{"compound": "the gas-phase dissociative ionization e⁻ + GaCpMe2 → GaMe2 + Cp⁺ + 2 e⁻", "method": "B2GP-PLYP-D3(BJ)//ωB97X-D3(BJ)", "remark": "not checked against measurements", "thermochemical onset at 0 K [eV]": 11.24}
{"compound": "gas-phase dissociative ionization e⁻ + Ta(NtBu)Cl → TaCl + NtBu⁺ (rearranged) + 2 e⁻", "method": "PBE0-D3(BJ)//ωB97X-D3(BJ)", "remark": "not checked against measurements; includes a large, rough spin-orbit shift; a ground state's spin is unsure", "thermochemical onset at 0 K [eV]": 11.89}
{"compound": "gas-phase dissociative ionization e⁻ + GaMe2(NH3) → GaMe2 + NH3⁺ + 2 e⁻", "method": "ωB97M-V//ωB97X-D3(BJ)", "remark": "not checked against measurements", "thermochemical onset at 0 K [eV]": 10.65}
{"compound": "gas-phase dissociative ionization e⁻ + SiEt2Cl2 → SiEtCl2⁺ + C2H5 + 2 e⁻", "method": "ωB97M-V//ωB97X-D3(BJ)", "remark": "not checked against measurements", "thermochemical onset at 0 K [eV]": 10.90}
{"compound": "gas-phase dissociative ionization e⁻ + Cu(acac)(CO) → Cu(acac)⁺ + CO + 2 e⁻", "system": "acac: acetylacetonato", "method": "r²SCAN-D4//ωB97X-D3(BJ)", "remark": "not checked against measurements; the double hybrid and the other functionals disagree", "thermochemical onset at 0 K [eV]": 9.33}
{"compound": "the gas-phase dissociative ionization e⁻ + HNsBu2 → CH3CHNHCH(CH3)CH2CH3 + C2H5⁺ + 2 e⁻", "system": "parent molecule: di-sec-butylamine", "method": "PBE0-D3(BJ)//ωB97X-D3(BJ)", "thermochemical onset at 0 K [eV]": 11.31}
{"compound": "the gas-phase dissociative electron attachment e⁻ + RhCp(CNMe) → RhCp + CNMe⁻ (as loosely held pieces)", "system": "CNMe: methyl isocyanide", "method": "ωB97M-V//ωB97X-D3(BJ)", "remark": "not checked against measurements; a ground state's spin is unsure", "thermochemical onset at 0 K [eV]": 1.90}
{"compound": "the gas-phase dissociative electron attachment e⁻ + RuHCl → RuH + Cl⁻", "method": "PBE0-D3(BJ)//ωB97X-D3(BJ)", "remark": "not checked against measurements; a ground state's spin is unsure", "thermochemical onset at 0 K [eV]": -0.03}
{"compound": "gas-phase dissociative ionization e⁻ + ZrCl(OEt) → Zr(OEt) + Cl⁺ + 2 e⁻", "method": "B2GP-PLYP-D3(BJ)//ωB97X-D3(BJ)", "remark": "not checked against measurements; a ground state's spin is unsure; spin-contaminated", "thermochemical onset at 0 K [eV]": 18.07}
{"compound": "gas-phase dissociative electron attachment e⁻ + HfCl4(PMe3) → HfCl3(PMe3) + Cl⁻", "method": "B2GP-PLYP-D3(BJ)//ωB97X-D3(BJ)", "remark": "not checked against measurements", "thermochemical onset at 0 K [eV]": 1.65}
{"compound": "gas-phase dissociative ionization e⁻ + NMe3 → NMe2⁺ + CH3 + 2 e⁻", "system": "parent molecule: trimethylamine", "method": "ωB97M-V//ωB97X-D3(BJ)", "remark": "a ground state's spin is unsure; the ion is taken intact, though it has a lower isomer", "thermochemical onset at 0 K [eV]": 12.10}
{"compound": "gas-phase dissociative electron attachment e⁻ + ZnEtF → ZnEt⁻ + F", "method": "PBE0-D3(BJ)//ωB97X-D3(BJ)", "remark": "not checked against measurements", "thermochemical onset at 0 K [eV]": 4.60}
{"compound": "gas-phase dissociative ionization e⁻ + InMe2(NEt2) → InMe2 + NEt2⁺ (rearranged) + 2 e⁻", "method": "ωB97M-V//ωB97X-D3(BJ)", "remark": "not checked against measurements", "thermochemical onset at 0 K [eV]": 7.75}
{"compound": "gas-phase electron-impact dissociative ionization FeOBr₂ + e⁻ → O⁺ + FeBr₂ + 2e⁻", "method": "CCSD(T)//ωB97X-D3(BJ)", "remark": "not checked against measurements; a large triples correction", "thermochemical onset at 0 K [eV]": 16.01}
{"compound": "gas-phase DI process e⁻ + Ru(C₄H₆)(CO)₃ → 2e⁻ + Ru(C₄H₆)(CO)₂⁺ + CO", "system": "ligand: butadiene", "method": "PBE0-D3(BJ)//ωB97X-D3(BJ)", "remark": "not checked against measurements", "thermochemical onset at 0 K [eV]": 8.95}
{"compound": "electron-attachment-induced fragmentation of vapor-phase CrCl₃ into CrCl₂⁻ and neutral Cl", "method": "PBE0-D3(BJ)//ωB97X-D3(BJ)", "remark": "not checked against measurements", "thermochemical onset at 0 K [eV]": 0.37}